Simulation summary

Calculations on the gas-phase reaction Ru(dmbd)(CO)2 + SiH3NHSiH3 → RuH(N(SiH3)2)(dmbd)(CO)2 (second reactant: a molecular model of an imide bridge; surface modeled: silicon nitride; dmbd: 2,3-dimethylbutadiene) with ωB97X-D3(BJ) (remark: the new group bends back onto the metal, which a surface may not allow; an atom bridges the metal and another atom in the product) yield a ΔZPE of reaction of 2.8 kJ/mol.